Calculated properties

GGA-PBEsol run on a-InGaZnO₄ with 6.9 surface OH sites per nm², band of the torsion of OH bonded to Ga (one mode per cell) at the reacting site after the step O-H* + O-AlMe2* → (O)2AlMe* + CH4 (earlier: AlMe3 monomer binds at O-H and loses Me as CH4), A_cell = 1.2 nm² (remark: such values missed their lab check in r2SCAN+rVV10; one small patch, and a learned potential made the glass; another conformer than in r2SCAN+rVV10; the product may have lower forms) finished: harmonic wavenumber = 628 cm-1
RPBE run on Cl at the (20-21)[1-210] symmetric tilt grain boundary of hcp Ru, solute concentration at the boundary of 1 atom/0.72 nm² (remark: the same calculation in r2SCAN missed its lab check) finished: segregation energy from a substitutional site in bulk Ru (negative if bound) (most stable site) = -1.34 eV